Simulation summary

Calculations on Mg3VO4 in Pm-3m with HLE17 (remark: doubtful: the run may have ended in a false, metastable or unconverged electronic or spin state) yield a largest single-site spin moment (m_max) of 0.610 μB.

With HSE06, we obtain for the (101̄0) face of Br₃FrMn in P6₃/mmc (film thickness 6.6 Å) (remark: not the ground state) a largest single-site spin moment (m_max) of 4.653 μB.

Calculations on the (112̄0) face of CuGdO₂ in R3̄m (film thickness 5.4 Å) with PBEsol+SOC yield a largest single-site spin moment (m_max) of 6.714 μB and a largest absolute orbital contribution to an atom's magnetic moment of 0.042 μB.

With rVV10, we obtain for CuO₃Si in Pmma (remark: not the ground state) a largest single-site spin moment (m_max) of 0.665 μB.

With r2SCAN+rVV10, we obtain for a neutral H interstitial in Cs2LiPO4 in Cmc21 (32-atom cell) (remark: doubtful: the cell's symmetry or starting geometry may have kept it from a lower structure) a largest single-site spin moment (m_max) of 0.064 μB.

Calculations on Cs2IrF6 in Fm-3m with r2SCAN+D3(BJ) yield a largest single-site spin moment (m_max) of 0.572 μB.

With WC, we obtain for Ba2NiF6 in P-3m1 a largest single-site spin moment (m_max) of 1.679 μB. Measurements on Ba2NiF6 (tetragonal, I4/mmm) find an ordered moment of 1.9 μB (for Ni, 4.2 K).

With r²SCAN, we obtain for MoW2FeS4 in P-1 a largest single-site spin moment (m_max) of 3.343 μB, an energy relative to the composition-weighted average of Mo₃FeS₄ and W₃FeS₄ in their P1̄ forms of -7.417 meV/atom, a density of states N(E) averaged over approximately E_F ± 0.4 eV of 0.288 states/eV per atom and a degree of spin polarisation around E_F of -57.65 %.